Computed values

With BEEF-vdW on rev-vdW-DF2 geometries, we obtain for an ordered monolayer of the carboxylic acid C12H24O2 (R-COOH → RCOO* + H*, R = undecyl, H* on a surface anion) on clean AlN(10-10) surface (2.59 molecules per square nanometre, with 2 in the computational cell) (remark: this kind of calculation missed its lab check; such changes were mostly too negative) a work function shift ΔΦ on coating (vacuum-level step, excluding band bending) of -1.37 eV. With r2SCAN+rVV10 on rev-vdW-DF2 geometries, we obtain for an ordered monolayer of the thiol C4H10S (R-SH → RS* + ½ H2, R = butyl) on clean ZrN(100) surface (4.77 molecules per square nanometre, with 1 in the computational cell) (remark: this kind of calculation missed its lab check; such changes were mostly too negative) a work function shift relative to the uncoated surface of 1.05 eV.